DFT results

| crystal | space group | system | theory | result |
|---|---|---|---|---|
| NiPo | P63/mmc | - | PBEsol+DMFT at 600 K with a fixed double counting | share of the density of states projected onto magnetic ions at the poorer gap edge in dynamical mean-field theory (0 if there is no gap or a wide band sets it) 0.0 % |
| MnO | F-43m | double counting: following, kelvin: 600 | PBEsol+DMFT at 600 K | share of the density of states projected onto magnetic ions at the poorer gap edge in dynamical mean-field theory (0 if there is no gap or a wide band sets it) 0.0 % |
| Sr3Fe2RuO9 | P4/mmm | double counting: following, kelvin: 600 | PBEsol+DMFT at 600 K | share of the density of states projected onto magnetic ions at the poorer gap edge in dynamical mean-field theory (0 if there is no gap or a wide band sets it) 0.0 % |
| tetragonal ScMnAl | P4₁22, no. 91 | double counting: fixed, kelvin: 600 | PBEsol+DMFT at 600 K with a fixed double counting | share of the density of states projected onto magnetic ions at the poorer gap edge in dynamical mean-field theory (0 if there is no gap or a wide band sets it) 0.0 % |
| BeCrCl4 | P42/mcm | double counting: following, kelvin: 600 | PBEsol+DMFT at 600 K | share of the density of states projected onto magnetic ions at the poorer gap edge in dynamical mean-field theory (0 if there is no gap or a wide band sets it) 73 %; average long-lived magnetic moment of the Cr atoms from DMFT 4.0 Bohr magnetons |
| tetragonal KYCo₂O₅ | P4/mmm, no. 123 | double counting: following, kelvin: 600 | PBEsol+DMFT at 600 K | share of the density of states projected onto magnetic ions at the poorer gap edge in dynamical mean-field theory (0 if there is no gap or a wide band sets it) 81 % |
| O'3-sodium nickel oxide | C2/m, no. 12 | j: 0.3, double counting: following, kelvin: 600 | PBEsol+DMFT at 600 K with J = 0.3 eV | share of the density of states projected onto magnetic ions at the poorer gap edge in dynamical mean-field theory (0 if there is no gap or a wide band sets it) 57 % |
| orthorhombic Sr₃Fe₂SiO₈ | Pmc2₁, no. 26 | double counting: following, kelvin: 600 | PBEsol+DMFT at 600 K | share of the density of states projected onto magnetic ions at the poorer gap edge in dynamical mean-field theory (0 if there is no gap or a wide band sets it) 40 % |
| trigonal LiMnVCl₆ | P312, no. 149 | double counting: following, kelvin: 1200 | PBEsol+DMFT at 1200 K | share of the density of states projected onto magnetic ions at the poorer gap edge in dynamical mean-field theory (0 if there is no gap or a wide band sets it) 73 % |
| ThCoH4 | P21/m | - | PBEsol+DMFT at 600 K with a fixed double counting | share of the density of states projected onto magnetic ions at the poorer gap edge in dynamical mean-field theory (0 if there is no gap or a wide band sets it) 0.0 % |
| CaMnO2 | P42/mmc | double counting: following, kelvin: 600 | PBEsol+DMFT at 600 K | share of the density of states projected onto magnetic ions at the poorer gap edge in dynamical mean-field theory (0 if there is no gap or a wide band sets it) 0.0 %; average long-lived magnetic moment of the Mn atoms from DMFT 4.9 Bohr magnetons |
| Cu2ZnO3 | F222 | double counting: following, kelvin: 600 | PBEsol+DMFT at 600 K with no U on the anions | share of the density of states projected onto magnetic ions at the poorer gap edge in dynamical mean-field theory (0 if there is no gap or a wide band sets it) 0.0 % |
| monoclinic LiMn₂BO₄ | Pc, no. 7 | double counting: following, kelvin: 600 | PBEsol+DMFT at 600 K | share of the density of states projected onto magnetic ions at the poorer gap edge in dynamical mean-field theory (0 if there is no gap or a wide band sets it) 0.0 % |
| tetragonal Al₂CrO₄ | I4₁/amd, no. 141 | double counting: following, kelvin: 600 | PBEsol+DMFT at 600 K | share of the density of states projected onto magnetic ions at the poorer gap edge in dynamical mean-field theory (0 if there is no gap or a wide band sets it) 82 %; average long-lived magnetic moment of the Cr atoms from DMFT 3.9 Bohr magnetons |
| tetragonal Ba₂Ag₂NiO₂Se₂ | I4/mmm, no. 139 | double counting: following, kelvin: 600 | PBEsol+DMFT at 600 K | share of the density of states projected onto magnetic ions at the poorer gap edge in dynamical mean-field theory (0 if there is no gap or a wide band sets it) 10 % |
| monoclinic Ni₁₃In₉ | C2/m, no. 12 | - | PBEsol+DMFT at 600 K with a fixed double counting | share of the density of states projected onto magnetic ions at the poorer gap edge in dynamical mean-field theory (0 if there is no gap or a wide band sets it) 0.0 % |